First-principles data

[r²SCAN + SOC] spinel CdIn2O4 (space group Fd-3m), holes (remark: The undoped crystal's own electrons and holes change the coefficient by 10 μV/K or more up to 10¹⁸ per cm³ at 900 K, and the second set's often at heavier doping and lower temperature too. Those values hang on the gap, and on giving electrons and holes the same relaxation time. r2SCAN usually makes a gap too narrow. HSE06 gives these bands a gap of 2.53 eV; The holes are so heavy that they may hop rather than move in bands, which the calculation assumes): S (600 K, doping 1e+18 cm⁻³) = 901 μV/K, S (600 K, doping 1e+19 cm⁻³) = 703 μV/K, S (600 K, doping 1e+20 cm⁻³) = 505 μV/K, S (600 K, doping 1e+21 cm⁻³) = 306 μV/K
[r2SCAN] CsKNa2Li12Si4O16 (space group I4/m): per-axis rms displacement of Cs atoms from equilibrium at 0 K = 0.043 Å, per-axis rms displacement of K atoms from equilibrium at 0 K = 0.055 Å, per-axis rms displacement of Na atoms from equilibrium at 0 K = 0.066 Å, per-axis rms displacement of Li atoms from equilibrium at 0 K = 0.088 Å, per-axis rms displacement of Si atoms from equilibrium at 0 K = 0.043 Å, per-axis rms displacement of O atoms from equilibrium at 0 K = 0.061 Å
[r²SCAN+rVV10] In2S3 (space group Cmc21), T/K = 600: LTC along the c-axis = 2.0 W/m·K
[r²SCAN + SOC] Si2BAs (space group I-42d) (remark: The undoped crystal's own electrons and holes change the coefficient by 10 μV/K or more up to 10¹⁸ per cm³ at 300 K, up to 10¹⁹ at 600 K and up to 10²⁰ at 900 K, and the second set's often at heavier doping and lower temperature too. Those values hang on the gap, and on giving electrons and holes the same relaxation time. r2SCAN usually makes a gap too narrow. HSE06 gives these bands a gap of 0.58 eV): intrinsic electron or hole concentration at room temperature = 1.4e+17 cm^-3, intrinsic electron or hole concentration at 600 K = 4.6e+18 cm^-3, intrinsic electron or hole concentration at 900 K = 2e+19 cm^-3
[r²SCAN+U] Sc2AlVO6 (space group R3): average on-site IFC (Sc) = 252 N/m, average on-site IFC (Al) = 274 N/m, average on-site IFC (V) = 325 N/m, average on-site IFC (O) = 212 N/m
[r²SCAN+U and HSE06] NaMoF6 (space group C2/m) (remark: has imaginary modes): total (electronic + ionic) dielectric constant = 4.2
[r²SCAN + SOC] half-Heusler HfRhSb (space group F-43m), hole transport (remark: The undoped crystal's own electrons and holes change the coefficient by 10 μV/K or more up to 10¹⁸ per cm³ at 900 K, and the second set's often at heavier doping and lower temperature too. Those values hang on the gap, and on giving electrons and holes the same relaxation time. HSE06 gives these bands a gap of 1.44 eV): maximum S²σ/τ at room temperature = 15 ×10¹⁰ W/(m K² s), maximum S²σ/τ at 600 K = 39 ×10¹⁰ W/(m K² s), maximum S²σ/τ at 900 K = 71 ×10¹⁰ W/(m K² s)
[r2SCAN] Ca2Pd3O8 (space group C2/m): total (electronic + ionic) dielectric constant = 10.6